{"compound": "a Si vacancy near the interface of HfSiO4 on Si(001)", "system": "0.4 Å into the Si from interface 1, the upper (001) face of Si against HfSiO4, at a site bonded to 2 O + 2 Si", "method": "hybrid DFT (HSE06)", "remark": "one site in one model", "total spin moment in charge state -1 [Bohr magnetons]": 1, "smallest O-Si spacing across the vacancy for defect charge -1 [Å]": 1.71, "peak single-atom spin from Hirshfeld population analysis, on Si, in the -1 charge state [Bohr magnetons]": 0.53}
{"compound": "W vacancy near the interface of amorphous HfO2 on monolayer WSe2", "system": "3.2 Å into the monolayer WSe2 from interface 1, at a site bonded to 6 Se", "method": "HSE06+D3(BJ)", "remark": "one site in one model; the carrier is trapped on other atoms nearby; the defect moves or rebonds away from this site", "total spin moment in charge state 0 [Bohr magnetons]": 0.00, "d_min(Se–Se) across the vacancy, q = 0 [Å]": 2.94}
{"compound": "added nickel atom in amorphous SiOₓ at x = 1.5", "system": "charge -1, mean over cells' lowest sites", "method": "DFT (r2SCAN)", "remark": "the glass is a bond-switching model", "total spin magnetic moment [Bohr magnetons]": 1}
{"compound": "La-for-Si substitution in the near-interface region of SiO2 on polar-oriented 4H-SiC", "system": "0.9 Å into the 4H-SiC from interface 2, the C face, (000-1), of 4H-SiC against SiO2, at a site bonded to 4 C", "method": "hybrid DFT (HSE06)", "remark": "one site in one model", "total spin moment in charge state -2 [Bohr magnetons]": 1, "length of the shortest bond formed by the La atom, with C, charge state -2 [Å]": 2.280, "intrinsic atomic orbital (IAO) partial charge of La in charge state -2 [e]": 0.74, "peak single-atom spin from Hirshfeld population analysis, on C, in the -2 charge state [Bohr magnetons]": 0.44}
{"compound": "Si-rich a-SiN:H (13% H) containing one added Co atom", "system": "charge +2, mean over cells' lowest sites", "method": "DFT (r2SCAN)", "remark": "the glass is a bond-switching model; charge or spin leaves the guest in some cells", "total spin magnetic moment [Bohr magnetons]": 2}
{"compound": "near-interface In_P in the Al2O3/In-terminated InP(001) system", "system": "4.7 Å into the InP from interface 2, the lower cation-terminated (001) face of InP against Al2O3, at a site bonded to 4 In", "method": "hybrid DFT (HSE06)", "remark": "one site in one model", "total spin moment in charge state +3 [Bohr magnetons]": 1, "length of the shortest bond formed by the In atom, with P, charge state +3 [Å]": 2.637, "intrinsic atomic orbital (IAO) partial charge of In in charge state +3 [e]": 0.15, "peak single-atom spin from Hirshfeld population analysis, on In, in the +3 charge state [Bohr magnetons]": 0.21}
{"compound": "one N2 molecule on free-standing pristine graphene", "system": "chemisorbed", "method": "r²SCAN+rVV10", "remark": "bonds of the sheet break open; one such state, which may not be the lowest", "net magnetic moment [Bohr magnetons]": 0.00}
{"compound": "N replacing O near the interface of SiO2 on the polar Al0.25Ga0.75N surfaces", "system": "2.1 Å into the amorphous SiO2 from interface 2, the N face, (000-1), of Al0.25Ga0.75N against SiO2, at a site bonded to 1 Ga + 1 Si", "method": "hybrid DFT (HSE06)", "remark": "one site in one model", "total spin moment in charge state +2 [Bohr magnetons]": 1, "length of the shortest bond formed by the N atom, with O, charge state +2 [Å]": 1.330, "intrinsic atomic orbital (IAO) partial charge of N in charge state +2 [e]": -0.28, "peak single-atom spin from Hirshfeld population analysis, on N, in the +2 charge state [Bohr magnetons]": 0.57}
{"compound": "one Ar atom on free-standing graphene with a four-atom hole (one C and its three neighbours)", "system": "at the transition state for passing through", "method": "HSE06-D3(BJ) on r²SCAN+rVV10 geometries", "net magnetic moment [Bohr magnetons]": 2}
{"compound": "Ga_i point defect near the interface of a-Al2O3 on a-InGaZn4O7", "system": "0.2 Å into the amorphous Al2O3 from interface 1, bonded to 4 O at charge +3, bonded to 3 O + 2 Zn at charge +1", "method": "hybrid DFT (HSE06)", "remark": "one site in one model", "total spin moment in charge state +2 [Bohr magnetons]": 1, "length of the shortest bond formed by the Ga atom, with O, charge state +2 [Å]": 1.853, "intrinsic atomic orbital (IAO) partial charge of Ga in charge state +2 [e]": 0.60, "peak single-atom spin from Hirshfeld population analysis, on Ga, in the +2 charge state [Bohr magnetons]": 0.30}
{"compound": "F_i point defect near the interface of a-HfO2 on a-InGaZn4O7", "system": "0.4 Å into the amorphous InGaZn4O7 from interface 2, bonded to 2 Hf at charge +1, bonded to 1 Hf at charge -1", "method": "hybrid DFT (HSE06)", "remark": "one site in one model; the defect moves or rebonds away from this site", "total spin moment in charge state +1 [Bohr magnetons]": 0.00, "length of the shortest bond formed by the F atom, with Hf, charge state +1 [Å]": 2.107, "intrinsic atomic orbital (IAO) partial charge of F in charge state +1 [e]": -0.54}
{"compound": "Ga dangling bond with three N back-bonds plus an added H atom near the interface between Si3N4 and the polar faces of GaN", "system": "0.6 Å into the GaN from interface 1, the Ga face, (0001), of GaN against Si3N4", "method": "hybrid DFT (HSE06)", "remark": "one site in one model; the passivant doesn't stay bonded at the defect; the defect moves or rebonds away from this site", "total spin moment in charge state -2 [Bohr magnetons]": 0.00}
{"compound": "one O2 molecule on free-standing 1L h-BN with a double-ring V10 pore, its 8 pore-edge atoms each carrying one H", "system": "the relaxed defect's two sides differ, and one is called the upper, at the transition state for passing through", "method": "RPBE-D3(0) on r²SCAN+rVV10 geometries", "remark": "the molecule can also react with the sheet", "net magnetic moment [Bohr magnetons]": 2}